Ir(MeCp)(cod) adsorbed on Ir(111) precovered with 3.7 NH per nm² (1.61 nm² cell, cod: 1,5-cyclooctadiene) was studied in RPBE//rev-vdW-DF2 (remark: the same calculation in rev-vdW-DF2 missed its lab check on clean surfaces; the layer has a lower arrangement that the search missed; the search may have missed a lower arrangement of the layer; it binds differently on the clean surface), where its weakening of adsorption relative to the clean surface (positive if weaker) equals -0.09 eV.

HCHO adsorbed on Ru(0001) precovered with 1.9 chd per nm² (1.59 nm² cell, chd: 1,3-cyclohexadiene) was studied in rev-vdW-DF2 (remark: this method missed its lab check on clean surfaces; the clean surface's cell may differ in width), where its weakening of adsorption relative to the clean surface (positive if weaker) equals -0.04 eV.

Rh(CH<sub>2</sub>CHCH<sub>2</sub>)<sub>2</sub> adsorbed on the Rh(111) surface precovered with 3.8 × 10^14 I atoms/cm² (simulation cell of 1.57 nm² in the surface plane) was studied in rev-vdW-DF2 (remark: this method missed its lab check on clean surfaces; the clean surface was searched harder than the layer; the clean surface's cell may differ in width), where its weakening of adsorption relative to the clean surface (positive if weaker) equals 0.61 eV.

BH<sub>2</sub> on Cp-precovered Mo(110) (2.3 Cp/nm²) (simulation cell of 1.75 nm² in the surface plane) was studied in r²SCAN+rVV10//rev-vdW-DF2 (remark: the same calculation in rev-vdW-DF2 missed its lab check on clean surfaces; the clean surface's cell may differ in width), where its weakening of adsorption relative to the clean surface (positive if weaker) equals -0.12 eV.

SiH<sub>3</sub>SiH<sub>2</sub> on Ni/Si-terminated NiSi(111) + 1.9 Me-amd/nm² precoverage (1.54 nm² cell, Me-amd: N,N'-dimethylacetamidinate) was studied in optB88-vdW//rev-vdW-DF2 (remark: the same calculation in rev-vdW-DF2 missed its lab check on clean surfaces; the layer rearranges into a higher form than its reference, and a lower one may exist; the search may have missed a lower arrangement of the layer; the clean surface's cell may differ in width), where its weakening of adsorption relative to the clean surface (positive if weaker) equals 0.03 eV.

Within r²SCAN+rVV10//rev-vdW-DF2, AlH(CH3)2 adsorbed on Al-terminated RuAl(100) precovered with 1.9 dmbd per nm² (1.61 nm² cell, dmbd: 2,3-dimethylbutadiene) (remark: the same calculation in rev-vdW-DF2 missed its lab check on clean surfaces; the clean surface's cell may differ in width) is found to have a weakening of adsorption relative to the clean surface (positive if weaker) of 0.22 eV.

Within RPBE//rev-vdW-DF2, Si2Cl6 adsorbed on Si-terminated CoSi2(111) precovered with 1.3 iPr-amd per nm² (1.49 nm² cell, iPr-amd: N,N'-diisopropylacetamidinate) (remark: the same calculation in rev-vdW-DF2 missed its lab check on clean surfaces; the clean surface's cell may differ in width) is found to have a weakening of adsorption relative to the clean surface (positive if weaker) of -0.03 eV.